DFT results

Cu2SBr2 (C2/m) by DFT-HSE06 -> theoretical band gap 0.00 eV
Ta4MoOSe9 (R3m) by DFT-HSE06 -> theoretical band gap 0.00 eV
BaIn2Br6 (R3) by DFT-HSE06 -> theoretical band gap 2.86 eV
BaSr3Co4O12 (P1) by r2SCAN+U -> theoretical band gap 1.67 eV
Sm10S19 (P4_2/n) by DFT-HSE06 (remark: 4f levels left out) -> theoretical band gap 1.18 eV
YTi2In4 (I4/mmm) by DFT-r2SCAN -> theoretical band gap 0.00 eV
C9H6N2O2S (P-1) by DFT-HSE06 -> theoretical band gap 2.97 eV
Sr4P2O (Cmce) by r2SCAN+rVV10 -> theoretical band gap 1.61 eV
AgAuBr2F3 (P-1) by DFT-HSE06 -> theoretical band gap 1.49 eV
KMnGa2(PO4)3·2H2O (C2/c) by DFT-HSE06 -> theoretical band gap 4.82 eV
CsRbCu2S2 (P2_1/m) by DFT-HSE06 -> theoretical band gap 2.65 eV
C4H3Br3N2 (P-1) by DFT-HSE06 -> theoretical band gap 4.42 eV
Mg4Co (Ibam) by DFT-r2SCAN -> theoretical band gap 0.00 eV
Ca2YFe3Sn2O12 (P1) by r2SCAN+U -> theoretical band gap 3.00 eV
CoPt3Cu2 (Cmmm) by DFT-r2SCAN -> theoretical band gap 0.00 eV
Sc5BS4 (I4/m) by DFT-HSE06 -> theoretical band gap 0.00 eV